{"formula": "bare W(110)", "case": "(cyclopentadienyl)tris(dimethylamido)hafnium adsorbed on a full inhibitor layer of butyltrihydroxysilane (bound by Si(nBu)(OH)3 → SiC4H11O3* + ½ H2; 5.4 per nm²), less one molecule per cell,, 1.48 nm² cell", "xc": "transition-state theory on r²SCAN+rVV10", "remark": "not checked against measurements; the reference layer relaxed to a lower form; with estimated vibrations", "Arrhenius desorption activation energy of the intact molecule at 250 °C [eV]": 0.64, "log10(A_des / s⁻¹) for molecular desorption at 250 °C": 19.1, "log10 of the rate constant for non-dissociative desorption in s⁻¹ at 150 °C": 11.5, "log10 of the rate constant for non-dissociative desorption in s⁻¹ at 250 °C": 12.9}
{"formula": "clean (100)-oriented TiN surface", "case": "bis(ethylcyclopentadienyl)ruthenium adsorbed on a full inhibitor layer of iodoethane (bound by EtI → C2H5* + I*; 1.7 per nm²), surface cell area 1.78 nm²", "xc": "transition-state theory on r²SCAN+rVV10", "remark": "not checked against measurements; with estimated vibrations", "Arrhenius desorption activation energy of the intact molecule at 250 °C [eV]": 1.70, "log10(A_des / s⁻¹) for molecular desorption at 250 °C": 17.8, "log10 of the rate constant for non-dissociative desorption in s⁻¹ at 150 °C": -2.5, "log10 of the rate constant for non-dissociative desorption in s⁻¹ at 250 °C": 1.4, "log10 of the rate constant for non-dissociative desorption in s⁻¹ at 350 °C": 4.1}